r2SCAN+rVV10 gives RbCdNpTe$_3$ (P2$_1$/m, #11) a hole eff. mass (b direction) of 0.27 m_0 and a hole effective mass at 2° from [101] of 12 m_0.

r2SCAN+rVV10 gives ScVTe$_2$O$_8$ (P2$_1$/c, #14) a hole effective mass at 9 degrees from the direction perpendicular to the bc plane of 5.8 m_0, a hole eff. mass (b direction) of 8.8 m_0 and a hole eff. mass (9° from c) of 11 m_0.